First-principles data

| formula | space group | system | theory | remark | result |
|---|---|---|---|---|---|
| otherwise bare AlN(101̄0) surface | - | reaction AlCl3(g) + NH2* → NH(AlCl2)* + HCl(g) (exchange with a surface group; the two bonds swap partners) at a surface Al atom, a neighbouring N bears H, 1.23 nm² cell | r2SCAN+rVV10 | - | ZPE correction to the pre-reaction adsorption energy 0.10 eV; zero-point vibrational energy (ZPVE) correction to the energy of reaction, from separated reactants to separated products -0.08 eV |
| diamond-cubic Ge | Fd-3m | In on Ge's site next to N on Ge's site, at the measured lattice, charge -1, spin 1/2, about C3v symmetry, nucleus: In with 1 N at 2.32 Å and 3 Ge at 2.60 Å, part of the defect, 3.46 Å from the atom with the most spin | HSE06 hybrid DFT | the cell is far too small for this state; sensitive to the k-mesh | Voronoi spin population of the atom 0.025 electrons; p contribution to the site's PAW-sphere spin magnetisation 0.017 electrons |
| the transition state of the gas-phase oxidative addition CoCl2 + CH3OH → CoH(CH3O)Cl2 | - | doublet path | ωB97X-D3(BJ) | - | modulus of the imaginary frequency ω‡ 972 1/cm; net charge of the first reactant fragment from Hirshfeld population analysis -0.08 e; total spin population on the atoms of the first reactant 0.96 |
| β-Si3N4 | P63/m | Se on N's site, charge +2, spin 1/2, on the N site with 3 Si at a mean 1.73 Å, about C3h symmetry, nucleus: Si with 4 N at 1.72 to 1.74 Å, 4.4 Å from the atom with the most spin, mean of 6 alike | r2SCAN on HSE06 geometries | the isotropic part lacks core polarization | isotropic part of the ²⁹Si hyperfine tensor 0.52 MHz; silicon-29 dipolar hyperfine coupling constant (A∥ − A_iso)/2 -0.12 MHz |
| bond scission in Ta(HCl)NCl₃* to give TaNCl₃* and HCl* on the N-terminated ε-TaN(101̄1) slab | - | - | optB88-vdW//rev-vdW-DF2 | the same calculation in rev-vdW-DF2 missed its lab check; a reactant or product has no intact minimum | transition-state energy relative to the adsorbed reactant 0.12 eV |
| SiH3CH3 adsorbed on Si-terminated C54-TiSi2(111) precovered with 3.7 N(CH3)2 per nm² | - | 1.36 nm² cell | optB88-vdW//rev-vdW-DF2 | the same calculation in rev-vdW-DF2 missed its lab check on clean surfaces | adsorption energy E_ads (negative = bound) -0.40 eV |
| monoclinic ZrO2 | P21/c | Ga on Zr's site, charge +2, spin 3/2, about C1 symmetry, nucleus: O with 2 Zr at 2.05 to 2.11 Å and 1 O at 2.30 Å, 3.07 Å from the atom with the most spin | PBEsol on HSE06 geometries | a lower, rearranged state exists | Fermi contact hyperfine coupling a_iso of ¹⁷O -8.99 MHz; electron–nuclear dipolar coupling constant T for ¹⁷O (A∥ = A_iso + 2T) -25.9 MHz; ¹⁷O quadrupolar coupling constant CQ -8.45 MHz; Voronoi spin population of the atom 0.530 electrons |
| bixbyite indium(III) oxide | - | Ga on the In site adjacent to Mg on the In site, charge 0, spin 1/2, on the In site with 6 O at a mean 2.18 Å and the In site with 6 O at a mean 2.19 Å, about C1 symmetry | PBEsol on HSE06 geometries | a lower, rearranged state exists | total net spin on gallium atoms -0.01 electrons; total net spin on indium atoms -0.01 electrons; total net spin on magnesium atoms -0.01 electrons; total net spin on oxygen atoms 1.02 electrons |
| Cu solute at the Rh(111)∥BLG coincidence-lattice interface | - | one solute atom per 0.81 nm², matched at 13:16 surface cells, rotated by 13.9°, graphene strained by -1.6% and -1.6% | RPBE+D4 | the same calculation in r2SCAN missed its lab check; an idealized interface, with no sites tried inside the graphene; its dispersion energy is unsure; its electronic state is unsure | change in ideal cleavage energy per impurity atom with the impurity staying on graphene (Rice–Wang, negative if weakening) 3.57 eV |
| amorphous HfO₂/amorphous In₃GaZn₂O₈ heterostructure | - | Zn atom (bonded to 1 H at 1.79 Å and 3 O at 1.90 to 1.98 Å; bonded to the added H; 1.4 Å into the amorphous In3GaZn2O8 from the interface) at an O vacancy with added 2 H (charge +2; 0.4 Å into the amorphous In3GaZn2O8 from the interface) in a stack | PBEsol ΔSCF on HSE06 geometries | atoms' shifts narrowly missed their lab check; one small model of the interface | Zn 2p core-level shift relative to the same atom in the defect-free structure 0.95 eV; initial-state part of the defect-induced Zn 2p BE shift (same atom, with vs. without the defect) 1.22 eV; final-state relaxation contribution to the Zn 2p BE shift vs. the same atom with no defect -0.27 eV |
| hydroxylated monoclinic HfO2(001), with 7.6 bridging OH per nm², then modified (OH replaced by F: 0.9 per nm²) | - | recoil ejection of HfF from the surface, kick along the outward normal to the group HfF as a whole with ligands that it shared with its neighbours, which has 5 Hf-O and 1 F-Hf bonds to the surface and whose Hf lies 1.75 Å below the highest atom, 1.06 nm² cell at 0 K | r2SCAN molecular dynamics | not checked against measurements; may be off, as the trajectory didn't conserve energy well; it passes close to another atom; the threshold for a recoil of one of its atoms alone could be quite different | ejection threshold energy, Hf leaving as HfFO(OH) 17.7 eV |
| hexagonal La2O3 | P-3m1 | Sr on La's site next to Y on La's site, charge 0, spin 1/2, about C1 symmetry | PBEsol on HSE06 geometries | a lower, rearranged state exists | total net spin on lanthanum atoms 0.01 electrons; total net spin on oxygen atoms 1.01 electrons; total net spin on strontium atoms 0.00 electrons; total net spin on yttrium atoms -0.01 electrons |